Simulation summary

crystal & symmetry & functional & net magnetic moment μ [μB/atom] \\
\hline
ZnFeF$_{5}$·2H$_{2}$O & Imma, #74 & r²SCAN+U & 0.00 \\
IrY$_{2}$O$_{6}$ & P4$_{2}$/mnm, #136 & r2SCAN & 0.00 \\
Co$_{2}$TeO$_{3}$F$_{2}$ & Pnma, #62 & r²SCAN+U & 0.00 \\
VRbP$_{2}$S$_{7}$ & C2, #5 & r²SCAN+rVV10 & 0.00 \\
Ba2LuIrO6 & Fm-3m & r2SCAN & 0.20 \\
Fe$_{7}$Ca$_{2}$O$_{11}$ & C2/m, #12 & r²SCAN+U & 0.00 \\
RuCaO$_{4}$ & I4$_{1}$/amd, #141 & r2SCAN & 0.00 \\
NiMgO$_{2}$ & P4/mmm, #123 & r²SCAN+U & 0.00 \\
Ti$_{2}$Cs$_{3}$Br$_{9}$ & Cmc2$_{1}$, #36 & r²SCAN+U+rVV10 & 0.14 \\
Fe$_{2}$V$_{4}$Si$_{5}$ & Ibam, #72 & r2SCAN & 0.46 \\
PdNiCsF$_{5}$ & Imma, #74 & r²SCAN+U & 0.00 \\
RbGd2CuS4 & Cmcm & r2SCAN & 0.00 \\